compound & space group & system & theory & remark & energy relative to the Pm order with 54% unlike pairs [meV/atom] \\
\hline
Ni6Pd3Pt & Cm, no. 8 & ordered, space group Cm, 36% unlike pairs & DFT-HSE06 & doubtful: it includes the strain energy of another functional's geometry & -11.58 \\
ordered HfSe1.25S0.75 & Pm, no. 6 & ordered, space group Pm, 50% unlike pairs & rVV10 & - & 0.704 \\